Simulation summary

Within DFT-r2SCAN, NbRh3 (space group Pm-3m) (remark: without LO-TO splitting) is found to have a highest optical phonon frequency at Γ of 219 cm^-1.
ordered BeTe$_{0.5}$S$_{0.5}$ (space group #122) was studied in DFT-r2SCAN (remark: without LO-TO splitting), where its highest optical phonon frequency at Γ equals 590 cm^-1.
RbAgZrSeS$_2$ (space group #11) was studied in r²SCAN+rVV10 (remark: without LO-TO splitting), where its highest optical phonon frequency at Γ equals 313 cm^-1.
NiCo$_4$VS$_8$ (space group #160) was studied in DFT-r2SCAN (remark: without LO-TO splitting), where its highest optical phonon frequency at Γ equals 518 cm^-1.
Within r²SCAN+rVV10, Ba$_3$GeS$_5$ (space group #62) (remark: without LO-TO splitting) is found to have a highest optical phonon frequency at Γ of 434 cm^-1.
SrCaMgSi$_2$O$_7$ (space group #4) was studied in DFT-r2SCAN (remark: without LO-TO splitting), where its highest optical phonon frequency at Γ equals 1016 cm^-1.
Within DFT-r2SCAN, Sr$_3$Ga$_2$S$_6$ (space group #15) (remark: without LO-TO splitting) is found to have a highest optical phonon frequency at Γ of 387 cm^-1.
ordered Ba$_{0.25}$Sr$_{0.25}$Ca$_{0.5}$Te (space group #10) was studied in r²SCAN+rVV10 (remark: without LO-TO splitting), where its highest optical phonon frequency at Γ equals 194 cm^-1.
Sc$_4$Bi$_3$Te (space group #65) was studied in r²SCAN+rVV10 (remark: without LO-TO splitting), where its highest optical phonon frequency at Γ equals 227 cm^-1.
Cd$_3$BeS$_4$ (space group #121) was studied in DFT-r2SCAN (remark: without LO-TO splitting), where its highest optical phonon frequency at Γ equals 484 cm^-1.
LiClO$_4$·H$_2$O (space group #15) was studied in DFT-r2SCAN (remark: without LO-TO splitting), where its highest optical phonon frequency at Γ equals 3692 cm^-1.
Ca$_2$PtGaO$_6$ (space group #14) was studied in DFT-r2SCAN (remark: without LO-TO splitting), where its highest optical phonon frequency at Γ equals 711 cm^-1.